First-principles data

## SmCuTeS [Pbca]
DFT (r2SCAN) results
electron mass parallel to the a-axis: 0.30 m_0
electron effective mass along [001]: 0.31 m_0
electron effective mass along the b axis: 0.40 m_0

## HgCrBr3 [R-3]
r2SCAN+U+rVV10 results
m_e* (∥ ab): 4.5 m_0
electron effective mass along [001]: 3.3 m_0

## Li2AgReCl8 [P2/m]
r2SCAN+rVV10 results
electron effective mass along the b axis: 0.34 m_0
m_e* along [101]: 0.46 m_0

## AgZrO(AsO4) [C2/c]
DFT (r2SCAN) results
electron effective mass along the b axis: 0.40 m_0
conduction-band effective mass 13° off the bc-plane normal: 0.50 m_0
conduction-band effective mass at 13° from the c axis: 0.63 m_0

## K3GeTe3 [C2/c]
r2SCAN+rVV10 results
electron effective mass at 6° from [101]: 0.37 m_0
electron effective mass at 22° from [10−1]: 0.62 m_0
electron effective mass along the b axis: 0.80 m_0

## Ag2CdSnS4 [I-42m]
r2SCAN+rVV10 results
m_e* (∥ ab): 0.13 m_0
electron effective mass along [001]: 0.16 m_0

## C13H10ClNO2 [P-1]
r2SCAN+rVV10 results
effective electron mass at 19° to the ab-plane normal: 3.1 m_0
effective mass m_n* for electrons 15° away from the a axis: 6.7 m_0
effective mass of electrons at an angle of 12° to the crystallographic b axis: 17 m_0

## ordered CdTe0.5Se0.5 [R3m]
r2SCAN+rVV10 results
m_e* (∥ ab): 0.10 m_0
electron effective mass along [001]: 0.10 m_0